DFT results

Crystal  Symmetry  Case  Theory  Remark  Result
rhombohedral InB₃N₃As  R3m, #160  -  BEEF-vdW  -  average volume per atom 10 Å³/atom
trigonal MgLaPt₂P₂  P3̄m1, #164  at the lattice parameters of MgLaNi₂P₂  HSEsol  without LO-TO splitting  highest-frequency Γ mode without LO–TO splitting 391 cm^-1
SrCu2O2  I41/amd  +1.6% uniaxial strain along [110]  DFT (PBEsol)  -  lowest zone-center optical phonon frequency (negative if imaginary) 51.27 cm^-1; average high-frequency dielectric constant 6.252; orientationally averaged refractive index in the long-wavelength limit 2.501
Ta2P3  P-6m2  -  WC  -  N(E) within ~0.2 eV of EF 0.644 states/eV per atom
monoclinic C₂Si₃  Cm, #8  -  PET-OMAD-S (machine-learned potential)  -  highest zone-center phonon frequency of the computed cell 1025 cm^-1
orthorhombic Pd₄Ge  Cmmm, #65  -  DFT-LDA  -  computed band gap 0.0 eV
orthorhombic AlZrZn₂  Amm2, #38  -  PET-OMAD-S (machine-learned potential)  -  average volume per atom 17 Å³/atom
trigonal ordered Mg₀.₂₅Hg₀.₇₅S  P3m1, #156  -  EV93  -  computed band gap 0.6 eV
trigonal NaTlAg₂Te₂  P3̄m1, #164  -  DFT (PBEsol)  doubtful: the gap is so narrow that the bands may be inverted  harmonic average of the effective mass of holes over crystal directions 0.673 m_e
HgCN2  P21/c  -  HSE06 hybrid DFT  -  computed band gap 3.0 eV
triclinic LiS₈  P1̄, #2  1.5 GPa  rVV10  -  lattice constant a 5.126 Å; lattice constant b 6.385 Å; lattice parameter c 6.295 Å; ρ_calc 2.386 g/cc; average nearest-neighbor distance ⟨dNN⟩ 1.988 Å; shortest bond length from S to its first coordination sphere 1.917 Å
tetragonal BaMgO₂  P4/nmm, #129  -  PET-OMat-S (machine-learned potential)  -  average volume per atom 16 Å³/atom
monoclinic Cd₂Hg₃STe₄  Cm, #8  -0.8% strain applied along the [010] axis  DFT (PBEsol)  without LO-TO splitting  highest-frequency Γ mode without LO–TO splitting 256 cm^-1
trigonal NbGaF₆  P312, #149  +0.8% (0001) biaxial strain  DFT (PBEsol)  doubtful  average volume per atom 19 Å³/atom
CoPdSi  P4/nmm  -  r2SCAN meta-GGA  -  lattice constant a 3.545 Å; lattice parameter c 5.983 Å; ρ_calc 8.546 g/cc; average nearest-neighbor distance ⟨dNN⟩ 2.296 Å; Co–neighbour distance averaged over the 8 closest atoms 2.377 Å
rhombohedral BAlPSb  R3m, #160  -  DFT (PBEsol)  -  harmonic average of the effective mass of holes over crystal directions 0.248 m_e; GH 58.27 GPa; polycrystalline Young's modulus (Hill) 143.9 GPa; C11 179.0 GPa; C12 46.63 GPa